First-principles data

According to r2SCAN, SrEuCu2S2F2 [P4mm] has a nearest-neighbour Cu–S distance of 2.40 Å, a nearest-neighbour Sr–F distance of 2.45 Å and a nearest-neighbour Eu–F distance of 2.47 Å.

According to r2SCAN, Cd2HfO6Pb [R3, rhombohedral] has a nearest-neighbour Hf–O distance of 2.05 Å, a nearest-neighbour Pb–O distance of 2.14 Å and a nearest-neighbour Cd–O distance of 2.21 Å.

At the r2SCAN level, BaMgIn2Ge [Imm2] shows a nearest-neighbour In–Ge distance of 2.73 Å, a nearest-neighbour Mg–Ge distance of 2.84 Å and a nearest-neighbour Ba–Ge distance of 3.65 Å.

At the r2SCAN level, Ti8CrGe2 [Immm] shows a nearest-neighbour Ti–Cr distance of 2.36 Å, a nearest-neighbour Ti–Ge distance of 2.76 Å and a NN Ti–Ti separation of 2.76 Å.

At the r2SCAN level, Nb4Ta4Ti [I4/mmm, tetragonal] shows a nearest-neighbour Ta–Nb distance of 2.85 Å and a nearest-neighbour Ti–Ta distance of 2.86 Å.

According to r2SCAN, Ra2LaIrO6 [Fm-3m] has a nearest-neighbour Ir–O distance of 1.97 Å, a nearest-neighbour La–O distance of 2.36 Å and a nearest-neighbour Ra–O distance of 3.07 Å.

According to r2SCAN+U, Cs2CuF6Pb [I4/mmm, tetragonal] has a nearest-neighbour Cu–F distance of 1.94 Å, a nearest-neighbour Pb–F distance of 2.40 Å and a nearest-neighbour Cs–F distance of 3.11 Å.

According to r2SCAN, PRh3Sr3 [C2/m, monoclinic] has a nearest-neighbour Rh–P distance of 2.28 Å, a NN Rh–Rh separation of 2.50 Å and a nearest-neighbour Sr–Rh distance of 2.92 Å.

At the r2SCAN level, Ca3Ga2In [P4/mmm, tetragonal] shows a nearest-neighbour Ca–Ga distance of 3.16 Å and a nearest-neighbour Ca–In distance of 3.31 Å.

According to r2SCAN+rVV10, F8In2Ta [P-1, triclinic] has a nearest-neighbour Ta–F distance of 1.90 Å and a nearest-neighbour In–F distance of 2.21 Å.

At the r2SCAN+rVV10 level, CI2N2Sr2 [C2/m, monoclinic] shows a nearest-neighbour C–N distance of 1.23 Å, a nearest-neighbour Sr–N distance of 2.61 Å and a nearest-neighbour Sr–I distance of 3.28 Å.

At the r2SCAN+U+rVV10 level, BrCl6Cs2Mo [P-1, triclinic] shows a nearest-neighbour Mo–Cl distance of 2.36 Å, a nearest-neighbour Br–Cl distance of 2.96 Å and a nearest-neighbour Cs–Cl distance of 3.51 Å.